compound; symmetry; system; functional; remark; substitution energy [eV]
Hf5Si3; No. 162; Ba_Hf center (15-fold site), 1 in 30; PBEsol; -; 3.60
Cs4Rb2SbBi; No. 187; K_Cs center (next to 1 Bi, 4 Cs, 3 Rb and 3 Sb), 1 in 16; HSE06; doubtful: it includes the strain energy of another functional's geometry; 0.07